## Ca3C16Br2 (space group R-3m)
r2SCAN+rVV10 results
magnetic moment: 0.00 μB/atom

## Sc4Pt12B (space group Im-3m)
r²SCAN results
magnetic moment: 0.00 μB/atom

## Ga9Al7O24 (space group P1)
r²SCAN results
magnetic moment: 0.00 μB/atom

## Ag2GaO4 (space group I41/amd)
r²SCAN results
magnetic moment: 0.00 μB/atom

## FeTa2O6 (space group P42/mnm)
r2SCAN+U results
magnetic moment: 0.00 μB/atom

## Mg4Al6O12S (space group I-43m)
r²SCAN results
magnetic moment: 0.00 μB/atom

## Zn2Be3Si5N10 (space group I-4)
r²SCAN results
magnetic moment: 0.00 μB/atom

## Ti2AgO (space group P-3m1)
r²SCAN results
magnetic moment: 0.00 μB/atom

## MgAlB4 (space group P6/mmm)
r2SCAN+rVV10 results
magnetic moment: 0.00 μB/atom

## Mg3Zn5Pt4O16 (space group Cm)
r²SCAN results
magnetic moment: 0.00 μB/atom

## Na2Li4VSbS8 (space group P-4m2)
r2SCAN+rVV10 results
magnetic moment: 0.00 μB/atom

## KBa5Sc4Sn4 (space group P4/mmm)
r2SCAN+rVV10 results
magnetic moment: 0.19 μB/atom

## CsY3Hf2O9 (space group R-3m)
r2SCAN+rVV10 results
magnetic moment: 0.00 μB/atom

## Hf3S4 (space group P6_3/mmc)
r²SCAN results
remark: the magnetic order is undecided
magnetic moment: 0.00 μB/atom

## HfV3O9 (space group Cc)
r2SCAN+U results
remark: the magnetic order is undecided
magnetic moment: 0.08 μB/atom

## LaNb7O19 (space group P-6c2)
r²SCAN results
magnetic moment: 0.00 μB/atom

## Ir2In3 (space group I4/mmm)
r²SCAN results
magnetic moment: 0.00 μB/atom

## Zr4Tl2C3 (space group R-3m)
r²SCAN results
magnetic moment: 0.00 μB/atom

## Pb4MgO5 (space group I-4)
r2SCAN+rVV10 results
magnetic moment: 0.00 μB/atom

## Ta2VO3(AsO4)3 (space group Cc)
r2SCAN+D4 results
magnetic moment: 0.00 μB/atom

## Ge3SiO8 (space group P3_121)
r²SCAN results
magnetic moment: 0.00 μB/atom

## double perovskite Sr2ZnIrO6 (space group P2_1/c)
r²SCAN results
magnetic moment: 0.00 μB/atom

## Tl4Ti3S14 (space group C2/c)
r2SCAN+rVV10 results
magnetic moment: 0.00 μB/atom

## Mg11InSe4S8 (space group P1)
r2SCANh results
magnetic moment: 0.00 μB/atom